Calculated properties

MS0 predicts that Rb2Tl3AgO2S (Pmm2) (remark: doubtful: the cell and its end members may not have kept one structure) has a mixing enthalpy with respect to P4/mmm Rb5AgO2S and P4/mmm Tl5AgO2S of -9.078 meV atom⁻¹.